| Compound | System | Functional | Zero-point energy [eV] |
|---|---|---|---|
| gaseous SiHEt3 | name: triethylsilane | ωB97X-D3(BJ) | 5.636 |